Task: estimate the ωB97X-D3(BJ) result for gaseous SO2F2⁻ (doublet, anion of: sulfuryl fluoride).
Answer: Hirshfeld charge on S 0.39 e, Hirshfeld charge on each O atom -0.38 e, Hirshfeld charge on each F atom -0.31 e, Hirshfeld N_α − N_β for the S atom 0.42, Hirshfeld N_α − N_β for each O atom 0.09 and Hirshfeld N_α − N_β for each F atom 0.20

Q: What does ωB97X-D3(BJ) give for gaseous SFBr⁺ (doublet, cation of: bromofluorosulfur)?
A: The Hirshfeld charge on S is 0.57 e, the Hirshfeld charge on F is 0.03 e, the Hirshfeld charge on Br is 0.39 e, the Hirshfeld N_α − N_β for the S atom is 0.62, the Hirshfeld N_α − N_β for the F atom is 0.10 and the Hirshfeld N_α − N_β for the Br atom is 0.28.

Task: estimate the ωB97X-D3(BJ) result for gaseous SH(OMe)⁺ (doublet, cation of: hydrido(methoxo)sulfur).
Answer: Hirshfeld charge on S 0.53 e, Hirshfeld charge q of the H atom bonded only to the central S 0.16 e, Hirshfeld charge on the methoxy ligand 0.32 e, Hirshfeld N_α − N_β for the S atom 0.64, Hirshfeld spin population of the monatomic H ligand on the central S 0.02 and Hirshfeld ρ_spin(OCH₃) 0.34

Task: estimate the ωB97X-D3(BJ) result for gaseous SF5Cl (name: chloropentafluorosulfur).
Answer: Hirshfeld charge on S 0.54 e, Hirshfeld charge on each F atom -0.10 e and Hirshfeld charge on Cl -0.05 e

Task: estimate the ωB97X-D3(BJ) result for gaseous SOF⁻ (singlet, anion of: fluorooxosulfur).
Answer: Hirshfeld charge on S -0.19 e, Hirshfeld charge on O -0.51 e and Hirshfeld charge on F -0.30 e

Task: estimate the ωB97X-D3(BJ) result for gaseous SF⁺ (triplet, cation of: sulfur monofluoride).
Answer: Hirshfeld charge on S 0.88 e, Hirshfeld charge on F 0.12 e, Hirshfeld N_α − N_β for the S atom 1.72 and Hirshfeld N_α − N_β for the F atom 0.28

Q: What does ωB97X-D3(BJ) give for gaseous SF6⁺ (doublet, in loosely held pieces, cation of: sulfur hexafluoride)?
A: The Hirshfeld charge on S is 0.77 e, the least positive Hirshfeld partial charge among the fluorine atoms is 0.00 e, the Hirshfeld charge of the most positive fluorine atom is 0.07 e, the Hirshfeld N_α − N_β for the S atom is 0.00, the min. Hirshfeld spin on one F atom is 0.00 and the most positive spin population of an individual fluorine atom from Hirshfeld analysis is 1.

Task: estimate the ωB97X-D3(BJ) result for gaseous SH⁺ (triplet, cation of: sulfanyl radical).
Answer: Hirshfeld charge on S 0.81 e, Hirshfeld charge on H 0.19 e, Hirshfeld N_α − N_β for the S atom 1.95 and Hirshfeld N_α − N_β for the H atom 0.05